Computed values

r2SCAN+U gives LaZnFeTiO$_{6}$ (space group Pc) a magnetic moment of 0.00 μB/atom.

r2SCAN predicts that Ni21Si2B6 (space group Fm-3m) has a magnetic moment of 0.04 μB/atom.

r2SCAN gives the niobium vanadium arsenide NbV$_{2}$As$_{3}$ (space group Pmc2$_{1}$) a magnetic moment of 0.00 μB/atom.

r2SCAN gives La7Sc (space group Fm-3m) a magnetic moment of 0.00 μB/atom.

r2SCAN predicts that the lanthanum copper nitride La$_{4}$Cu$_{2}$N (space group C2/m) has a magnetic moment of 0.16 μB/atom.

As measured, Sc2FeRu2Rh3B2 (phase not stated) has a saturation moment per atom of 0.3 μB (4 K, at 2 T). r2SCAN predicts that Sc$_{2}$FeRu$_{2}$Rh$_{3}$B$_{2}$ (space group Pbam) has a magnetic moment of 0.00 μB/atom.

r2SCAN+rVV10 gives Tc$_{2}$Cl$_{8}$F (space group C2/m) a magnetic moment of 0.00 μB/atom.

r2SCAN gives the potassium copper neptunium sulfide K$_{2}$Cu$_{2}$NpS$_{4}$ (space group C2/m) a magnetic moment of 0.33 μB/atom.

r2SCAN+U predicts that the silver chromium fluoride Ag$_{3}$CrF$_{7}$ (space group Cmmm) has a magnetic moment of 0.18 μB/atom.

r2SCAN predicts that the lanthanum iron silicide LaFe$_{2}$Si (space group R$\bar{3}$m) has a magnetic moment of 0.00 μB/atom.

r2SCAN+U predicts that ordered Ba$_{0.5}$Sr$_{0.5}$Fe$_{2}$O$_{4}$ (space group Imm2) has a magnetic moment of 0.00 μB/atom.

r2SCAN gives the lithium europium ruthenium oxide LiEu$_{2}$RuO$_{6}$ (space group P2$_{1}$/c) a magnetic moment of 0.00 μB/atom.

r2SCAN+rVV10 predicts that C$_{16}$H$_{28}$CoN$_{2}$O$_{8}$ (space group P$\bar{1}$) has a magnetic moment of 0.05 μB/atom.

r2SCAN gives the magnesium vanadium boride MgVB$_{14}$ (space group Imma) a magnetic moment of 0.00 μB/atom.

r2SCAN+rVV10 predicts that Nb$_{2}$Br$_{8}$Cl (space group P$\bar{1}$) has a magnetic moment of 0.00 μB/atom.

r2SCAN+rVV10 gives LaNpO$_{2}$I$_{2}$ (space group P4mm) a magnetic moment of 0.00 μB/atom.